Calculations on the recoil ejection of C from the surface of (0001) surface of 4H-SiC with every top-layer Si capped by a single H (PKA: C, 4 C-Si bonds to the surface, depth 2.10 Å below the highest atom, recoil energy 19.69 eV at polar angle 25° from the outward normal, random unblocked azimuth, 0.98 nm² cell, 0 K, single MD trajectory) with r2SCAN molecular dynamics yield a restoring force on C at 35.49 fs of 1.86 eV/Å, a restoring force on C at 47.46 fs of 0.68 eV/Å, a restoring force on C at 60.97 fs of 0.56 eV/Å and a restoring force on C at 77.66 fs of 0.07 eV/Å.